First-principles data

Formula	Symmetry	Method	Formation enthalpy [eV atom⁻¹]
ZnZr4N6	C2/m	PBEsol	-1.44
FeO14P4Sb	#33	r2SCAN+U	-2.21
O9Ta2Ti2	#141	r2SCAN	-3.19
Mg2AlTi9N12	R3m	r2SCAN	-1.78